First-principles data

[r2SCAN+U+rVV10] W2Rb3Cl9 (space group P63/mmc), (0001) slab, Rb termination above 3 Cl: magnetic moment within the atomic spheres of the uppermost W atoms = 1.75 μB
[r2SCAN+rVV10] MnBaSbF (space group P4/nmm), (101) slab, Ba termination above MnF: magnetic moment within the atomic spheres of the uppermost Mn atoms = 4.21 μB
[r2SCAN+U] MnNa5O4 (space group Pmn21), (010) slab, 2 Na termination above Na: magnetic moment within the atomic spheres of the uppermost Mn atoms = 3.19 μB
[r2SCAN] ErMn2 (space group P63/mmc), (0001) surface, ending in half a plane of Mn over Er (remark: 4f moments left out): magnetic moment within the atomic spheres of the uppermost Mn atoms = 4.03 μB